According to DFT (r2SCAN), the (100) surface plane of Ga5Mn2 (space group P4/mbm) (8.7 Å film) has a work function φ of 4.2 eV.

At the DFT-PBEsol level, the (11-20) surface plane of Y2AsSb (space group P63/mmc) (10.4 Å film) shows a work function φ of 3.9 eV.

According to BLYP, a slab model of the (101) surface of La4Ca3 (about 11 Å thick ({771} on the underlying cubic axes)) has a work function φ of 1.5 eV.

At the DFT (r2SCAN) level, the (100) surface plane of AgAu2 (space group Cmcm) (4.1 Å film) (remark: doubtful) shows a work function φ of 4.8 eV.